Calculated properties

gas-phase reaction SeHI → SeH + I by r²SCAN-D4//PBE0-D3(BJ) (remark: spin-orbit coupling is treated only roughly) → bond dissociation energy at 298 K (as an enthalpy) 168.8 kJ mol⁻¹
monoclinic zirconium oxide, defect pair of a native O interstitial and a Ge atom occupying a Zr lattice site, most stable geometry for each charge state by HSE06 (remark: not checked against measurements) → donor level (1+/0) above E_v 1.21 eV, pressure dependence of the (+1/0) level above E_V, d(E_T − E_V)/dP 30 meV/GPa, linear pressure coefficient of E_CBM − ε(+1/0) -34 meV/GPa
bare (0001) face of ruthenium, tetrakis(dimethylamido)hafnium adsorbed on a full inhibitor layer of acetic acid (bound by AcOH → C2H3O2* + ½ H2; 7.6 per nm²), in-plane cell area 1.57 nm², pressure of the gas 10 Pa by transition-state theory on r²SCAN+rVV10 (remark: not checked against measurements; with estimated vibrations) → log10 of the equilibrium fractional coverage of the molecular (non-dissociated) precursor state at 250 °C, ignoring its reactions -10.5
perovskite compound BaZrO3, (110) film at -2% biaxial strain, space group Imma, pseudocubic axes a ≤ b by LDA (remark: the same calculation in PBEsol on the r2SCAN+rVV10 structure missed its lab check) → high-frequency dielectric constant along a 4.97, ε_∞ along b 4.97, clamped-ion dielectric constant in the c direction 4.93
amorphous InGaZnO4, O atom (neighbours Zn at 1.90 Å (which has 3 O), Zn at 2.00 Å (4 O), In at 2.17 Å (5 O); 2.03 Å from the defect) at an O vacancy (charge +2; the missing O was bonded to 1 In and 3 Zn; nearest metals Zn at 2.2 Å, In at 2.2 Å, Zn at 2.4 Å, Zn at 2.5 Å and Zn at 3.3 Å), 1 eV broadening, energy scale calibrated to ZnO's measured peak by r²SCAN with a full core hole (remark: such values missed their lab check; a learned potential made the glass) → rising-edge energy at 0.25 Mb in the O K-edge absorption spectrum 531.65 eV, O K-edge absorption centroid position in the 528–548 eV window 537.97 eV, energy position of peak 1 of 3 in the O K-edge X-ray absorption near-edge structure 533.5 eV, O K-edge NEXAFS peak energy (2nd peak out of 3) 537.6 eV, E_peak (O K-edge absorption, peak 3 of 3) 542.3 eV
gaseous Sc(SiH3)3, name: tris(silyl)scandium by B2GP-PLYP-D3(BJ)//ωB97X-D3(BJ) (remark: not checked against measurements) → vertical IP 8.56 eV, adiabatic IE with rearrangement upon ionization 6.27 eV, EA_vert 1.73 eV, adiabatic electron affinity 2.08 eV, vertical photodetachment energy of the anion 2.28 eV
cubic diamond (carbon), substitutional Br atom, net charge +1 e by GGA-PBEsol (remark: from a small supercell, whose images affect the defect strongly; the force constants are rough) → Br–C bond-stretching force constant (3 nearest C neighbours) 11.2 eV/Å², Br–C stretching force constant for the 4th nearest C atom 6.0 eV/Å²
CH2CHCHC(ads) on RhAl(110) with Al/Rh termination by RPBE//rev-vdW-DF2 (remark: the same calculation in rev-vdW-DF2 missed its lab check) → E_f (vs. CH4(g), H2(g)) 6.13 eV
transition state of the gas-phase ligand metathesis of SiBr4 with SiH3N(CH3)2 yielding SiBr3N(CH3)2 and SiH3Br, on the singlet surface by ωB97X-D3(BJ) → length of the forming Si–Br bond 2.50 Å, MBO(Si···Br) for the bond being formed 0.63
wurtzite ZnO (P63mc), interstitial Fe by r²SCAN with HSE06 band edges (remark: a lower state may be missing; a further charge may be stable) → highest stable charge state 3 e, lowest stable charge state 0.00 e
m-hafnium dioxide, Mn atom occupying a Hf lattice site, most stable geometry for each charge state by DD-r²SCAN (remark: not checked against measurements) → double acceptor level (1-/2-) above E_v 3.21 eV, pressure dependence of the (-1/-2) level above E_V, d(E_T − E_V)/dP 33 meV/GPa, linear pressure coefficient of E_CBM − ε(-1/-2) -25 meV/GPa
a-InZnO (In:Zn = 1:3), O atom (bonded to 1 In and 3 Zn at 1.92 to 2.13 Å), no defects, quench #1 by r²SCAN (remark: such values missed their lab check; a learned potential made the glass) → ¹⁷O quadrupolar coupling constant C_Q -2.96 MHz, asymmetry η_Q of the quadrupole coupling tensor 0.85
cerium-doped Hf0.5Zr0.5O2, antipolar orthorhombic phase (Pbca), dopant concentration 6.25% of cation sites, epitaxially strained to the (001) plane of the polar phase at -2% biaxial strain, in its own lowest-energy orientation, single Hf15Zr15Ce2O64 SQS by LDA (remark: not checked against measurements) → relative energy with respect to the ferroelectric Pca2_1 film -41.9 meV per formula unit
ZrCl4 adsorbed on fluorinated rutile TiO2(110), with 5.2 terminal F and 5.2 bridging F per nm², coverage 0.87 per nm², intact by rev-vdW-DF2//r²SCAN+rVV10 (remark: not checked against measurements; depends on the slab's thickness; the surface is metastable, as it has a lower form) → adsorption energy, negative when adsorption is favourable -0.44 eV
the gas-phase silylation SiCl(CH3)3 + Si2H6 → CH3Si(CH3)2SiH3 + SiH3Cl by ωB97X-D3(BJ) → R_Si–Cl (reacting bond in reactant 1) 2.08 Å, first-reactant Mayer bond order for the Si–Cl bond that undergoes reaction 1.09, atomic charge of Si in the first reactant from Hirshfeld population analysis 0.39 e, reacting Si–Si bond distance in reactant 2 2.33 Å, Mayer bond order of the reacting Si–Si bond in the second reactant 0.95, Hirshfeld charge of the reacting Si atom in the second reactant 0.2 e
rutile magnesium fluoride (P42/mnm), La atom occupying a Mg lattice site by DD-RSH-CAM (remark: this charge state isn't settled) → shortest La–F bond length, q = +1 2.25 Å, La dopant offset from the lattice site at q = +1 0.28 Å, shortest La–F bond length, q = 0 2.30 Å, La dopant offset from the lattice site at q = 0 0.01 Å, shortest La–F bond length, q = -1 2.26 Å, La dopant offset from the lattice site at q = -1 0.34 Å